First-principles data

crystal; symmetry; case; functional; remark; result; lab value
ZrSnSSe3; Pm, No. 6; ultrathin sheet, 1L; LDA; doubtful; electron affinity (EA) 5.5 eV; -
Pb3Sc4O9; R-3m, No. 166; -; r²SCAN; -; conduction-band effective mass 0.39 m₀; -
Rb2TeSe2; Cmc21, No. 36; -; MS2; doubtful: it includes the strain energy of another functional's geometry; formation energy from the elements -0.9 eV atom⁻¹; -
Mg3SnSe4; I-42m, No. 121; Pb atom occupying a Sn lattice site, 1/5 substitution; MS-B86bl; -; "computed largest Eg near the Fermi energy 1.383 eV; computed highest occupied to lowest unoccupied eigenvalue gap 1.383 eV"; -
Y2AuZn; P4/mmm, No. 123; Pd atom occupying an Au lattice site, 1/8 substitution; GGA-PBEsol; -; DOS within ~0.4 eV of EF 0.709 states/eV per atom; -
Ca2MgSbBi (100); Cmc21, No. 36; 9.4 Å thin film; optB88-vdW; -; electron affinity (EA) 3.1 eV; -
Ca2Pd3Bi; R-3m, No. 166; -; GGA-PBEsol; -; formation energy from the elements -0.7 eV atom⁻¹; -
rutile GeO2; P42/mnm; (100) surface, 4.4 Å film; GGA-PBEsol; -; E_vac − E_VBM 8.6 eV; -
Fe13Ge3; Pm-3m, No. 221; As atom occupying a Ge lattice site, 1/6 substitution; GGA-PBEsol; -; energy of substitution 0.2 eV; -
LaMn2SiN; Cmcm; Bi substituting for Mn, 1 in 12; MVS; not the ground state; "DOS within ~0.4 eV of EF 0.631 states/eV per atom; spin polarization around the Fermi energy 0.78 %; net spin magnetization integrated over the cell 27.15 μ_B; largest local spin magnetic moment μ_spin 3.480 μ_B"; -
SrCu4Sn2; I4/mcm, No. 140; Eu atom occupying a Sr lattice site, 1/4 substitution; GGA-PBEsol; -; "cell parameter a 8.048 Å; unit cell dimension c 7.757 Å; average distance from the dopant site to its 18 nearest neighbors 3.441 Å; atomic volume change ΔΩ/Ω0 -0.611 %"; -
Y3Cu4Si2 (110); C2/m, No. 12; 7.6 Å thin film; GGA-PBEsol; -; surface energy per unit area 1.7 J m-2; -
FeCoAl; P3m1, No. 156; neutral Fe vacancy (14-fold site), 36-atom cell, chemical potentials of the pure elements; mBEEF; doubtful: it includes the strain energy of another functional's geometry; energy of formation 0.9 eV; -
Sc3AlO6; C2/m; Ti substituting for Sc (5-fold site), 1 in 12; HSE; -; "cell parameter a 9.154 Å; lattice parameter b 5.345 Å; unit cell dimension c 5.071 Å; average distance from the dopant site to its 5 nearest neighbors 2.061 Å; atomic volume change ΔΩ/Ω0 0.143 %"; -
Cd3Zn3S2Se4; Pm, No. 6; Cl atom occupying a S lattice site (next to 2 Cd and 2 Zn), 1/4 substitution; HLE16; -; "computed largest Eg near the Fermi energy 1.795 eV; computed highest occupied to lowest unoccupied eigenvalue gap 0.000 eV"; -
MgCdZn2O4; I-4, No. 82; Ge atom occupying a Cd lattice site, 1/5 substitution; r²SCAN; -; "computed largest Eg near the Fermi energy 1.234 eV; computed highest occupied to lowest unoccupied eigenvalue gap 0.000 eV"; -
AuCu4Zn4; I4/mmm; Hg substituting for Zn, 1 in 12; r²SCAN; -; DOS within ~0.4 eV of EF 0.279 states/eV per atom; -
CoPt (001); P4/nmm, No. 129; 14.4 Å thin film; r²SCAN; -; magnetic moment per atom 1.2 μB per atom; -
magnesium oxide; P63mc, No. 186; -; TM; doubtful: it includes the strain energy of another functional's geometry; formation energy from the elements -2.7 eV atom⁻¹; MgO (periclase, Fm-3m): formation enthalpy -601.7 kJ/mol (298 K, coarse crystals)
TaWCr2; P4/mmm, No. 123; -; PET-OMat-S (machine-learned potential); -; "elastic stiffness constant C44 73.43 GPa; νH 0.329"; -
TiPd4Ni3Ge4 (001); P-42m, No. 111; 12.8 Å thin film; r²SCAN; -; "DOS within ~0.2 eV of EF 0.627 states/eV per atom; spin polarization around the Fermi energy -1.92 %; largest local spin magnetic moment μ_spin 0.515 μ_B"; -
NbV3Te8; R-3m, No. 166; ultrathin sheet, 2 monolayers; PBEsol+DMFT; -; "largest screened d-shell local moment in the paramagnetic phase 1.393 μ_B; instantaneous d-shell moment (maximum over sites) 2.260 μ_B; mass enhancement factor 2.595"; -
Ge8S3Se5; P1; neutral S-on-Se antisite (site 3 of 4), 32-atom cell, from the pure elements; r²SCAN; doubtful: it includes the strain energy of another functional's geometry; energy of formation -0.2 eV; -
vacancy-ordered double perovskite cesium hexabromostannate; -; -; LDA; -; V/N 32 A^3/atom; -
LaAg2Al2; P4/nmm; (100) surface, 6.6 Å film; HSE; -; computed bandgap 0.0 eV; -
Hf5ZnSb3; P63/mcm, No. 193; In atom occupying a Sb lattice site, In doping level: 16.7%; HSE; -; DOS within ~0.4 eV of EF 0.399 states/eV per atom; -
Mo3Al8; C2/m, No. 12; -; r2SCAN+SOC; doubtful: the average over energy may be far from the value at the Fermi level itself, and can even change the other way; DOS within ~0.4 eV of EF 0.165 states/eV per atom; -
Ti4SnSiN2; P-6m2; -; r2SCAN+SOC; -; DOS within ~0.4 eV of EF 0.552 states/eV per atom; -
silver(II) fluoride (100); I4/mcm, No. 140; 8.3 Å thin film; r²SCAN; -; surface energy per unit area 0.3 J m-2; -
Ta2NiPd3Au2; C222, No. 21; -; GGA-PBEsol; -; "DOS within ~0.4 eV of EF 0.609 states/eV per atom; Voigt–Reuss–Hill shear modulus 78.07 GPa; Young's modulus (Voigt–Reuss–Hill average) 210.5 GPa; highest Γ-point phonon frequency of the simulation cell 218.1 cm⁻¹; mixing enthalpy with respect to I4/mmm TaPd2Au and I4/mmm TaNi2Au 22.46 meV per atom; νH 0.348"; -
VMnAl2; P4/mmm, No. 123; Re atom occupying a Mn lattice site, 1/8 substitution; MACE-MPA-0 (machine-learned potential); -; energy of substitution 0.4 eV; -
OsO2Cl2; I4/mmm, No. 139; -; rVV10; -; "DOS within ~0.2 eV of EF 0.798 states/eV per atom; spin polarization around the Fermi energy -8.02 %; largest local spin magnetic moment μ_spin 0.099 μ_B"; -